| Crystal | Case | Theory | Remark | Result |
|---|---|---|---|---|
| pristine (100) surface of TiN | reaction C3H7O* + H2 → iPrOH + H* at a full inhibitor layer of isopropanol (bound by iPrOH → C3H7O* + ½ H2; 5.0 per nm²), surface cell area 1.78 nm², p = 10 Pa | transition-state theory on rev-vdW-DF2//r2SCAN+rVV10 | r2SCAN+rVV10 missed its lab check on layers' densities and losses; the reference surface relaxed to a lower form | log10 of the net rate per site in s⁻¹, ignoring competing reactions (150 °C) -10.3; log10 of the net rate per site in s⁻¹, ignoring competing reactions (250 °C) -6.8; log10 of the net rate per site in s⁻¹, ignoring competing reactions (350 °C) -4.5; log10 of the net rate per site in s⁻¹, ignoring competing reactions (450 °C) -3.1 |
| amorphous SiO2 with 4.1×10¹⁴ OH/cm² | reaction Mo(MeCp)(CO)2(NO) → Mo(MeCp)(CO)(NO)* + CO (Mo(MeCp)(CO)2(NO) = dicarbonyl(methylcyclopentadienyl)(nitrosyl)molybdenum) at a full inhibitor layer of (dimethylamino)trimethylsilane (bound by SiMe3(NMe2) + H* → SiC3H9* + C2H7N; 2.8 per nm²), less one molecule per cell,, surface cell area 1.45 nm², p = 10 Pa | transition-state theory on optB88-vdW//r2SCAN+rVV10 | not checked against measurements; an unconfirmed saddle; one patch of a glass that a learned potential made; the slab has a lower form; with estimated vibrations | log10 of the net rate per site in s⁻¹, ignoring competing reactions (150 °C) -11.8; log10 of the net rate per site in s⁻¹, ignoring competing reactions (250 °C) -10.0; log10 of the net rate per site in s⁻¹, ignoring competing reactions (350 °C) -8.7 |
| amorphous HfO2 with 6.7 OH per nm² | reaction O-H* + HfCl4 → O-HfCl3* + HCl at a full inhibitor layer of p-toluidine (bound by toluidine + OH* → C7H8N* + H2O; 4.2 per nm²), 1.19 nm² cell, gas at 10 Pa | transition-state theory on rev-vdW-DF2//r2SCAN+rVV10 | not checked against measurements; an unconfirmed saddle; one patch of a glass that a learned potential made; other bonds change too; with estimated vibrations | log10 of the net rate per site in s⁻¹, ignoring competing reactions (150 °C) -20.7; log10 of the net rate per site in s⁻¹, ignoring competing reactions (250 °C) -17.0; log10 of the net rate per site in s⁻¹, ignoring competing reactions (350 °C) -14.4 |
| pristine Ru(0001) | reaction [C4H9Si]H* + Hf(NMe2)4 → [C4H9Si]Hf(NMe2)3* + HNMe2 (Hf(NMe2)4 = tetrakis(dimethylamido)hafnium) at a full inhibitor layer of butylsilane (bound by SiH3(nBu) → SiC4H10* + H2; 6.3 per nm²), less one molecule per cell,, surface cell area 1.57 nm², p = 10 Pa | transition-state theory on r2SCAN+rVV10 | not checked against measurements; from a constrained structure, not a true saddle; the final products' energy is unknown; the reference layer relaxed to a lower form; with estimated vibrations | log10 of the net rate per site in s⁻¹, ignoring competing reactions (150 °C) -92.7; log10 of the net rate per site in s⁻¹, ignoring competing reactions (250 °C) -76.3; log10 of the net rate per site in s⁻¹, ignoring competing reactions (350 °C) -65.1 |
| pristine W(110) | reaction [C4H9S]* + ZrCp(NMe2)3 → NMe2* + [C4H9S]Zr(C5H5)(NMe2)2 (ZrCp(NMe2)3 = (cyclopentadienyl)tris(dimethylamido)zirconium) at a full inhibitor layer of butanethiol (bound by BuSH → C4H9S* + ½ H2; 6.1 per nm²), less one molecule per cell,, surface cell area 1.48 nm², p = 10 Pa | transition-state theory on rev-vdW-DF2//r2SCAN+rVV10 | not checked against measurements; from a constrained structure, not a true saddle; the final products' energy is unknown; the reference layer relaxed to a lower form; with estimated vibrations | log10 of the net rate per site in s⁻¹, ignoring competing reactions (150 °C) -80.1; log10 of the net rate per site in s⁻¹, ignoring competing reactions (250 °C) -66.1; log10 of the net rate per site in s⁻¹, ignoring competing reactions (350 °C) -56.7 |
| pristine Cu(111) | reaction [C6H3N3]H* + RuO4 → [C6H3N3]ORuO2(OH)* at a full inhibitor layer of benzotriazole (bound by benzotriazole → C6H4N3* + ½ H2; 4.7 per nm²), surface cell area 1.48 nm², p = 10 Pa | transition-state theory on optB88-vdW//r2SCAN+rVV10 | not checked against measurements; from a constrained structure, not a true saddle; the adsorbed precursor is ionized, so this holds only at about one per cell; with estimated vibrations | log10 of the net rate per site in s⁻¹, ignoring competing reactions (150 °C) -1.0; log10 of the net rate per site in s⁻¹, ignoring competing reactions (250 °C) -0.8; log10 of the net rate per site in s⁻¹, ignoring competing reactions (350 °C) -0.7 |